With transition-state theory on optB88-vdW//r2SCAN+rVV10 (no better than guessing on published processes), we obtain for the initial uptake of RuO4 after the inhibitor (dimethylamino)trimethylsilane (100 Pa; a layer with a one-molecule gap in each cell wherever it stays, which leaves SiOCH with none) on bare Cu(111) versus methylated amorphous SiO2 (a model of SiOCH), with 2.8 Si-CH3 and 1.4 OH per nm² (precursor at 10 Pa) (remark: r2SCAN+rVV10 missed its lab check on sticking probabilities; first steps on ideal surfaces, not a film's selectivity; one patch of a glass that a learned potential made; the slab may have a lower form; this approach missed its lab check on selectivity; uptake on Cu(111) may be too high; uptake on SiOCH may be too low) a log10(R_Cu(111)/R_SiOCH) for uptake at 150 °C of 12.0, a log10(R_Cu(111)/R_SiOCH) for uptake at 250 °C of 10.5 and a log10(R_Cu(111)/R_SiOCH) for uptake at 350 °C of 9.5.